DFT results

Within DFT (PBEsol), Cu5Ni2Ru (space group No. 12) is found to have a reflectivity R(λ = 589 nm) of 66.20 %, an index of refraction at 589 nm of 2.613, a k (589 nm) of 4.228, an index of refraction at 193 nm of 1.268 and a k (193 nm) of 1.944.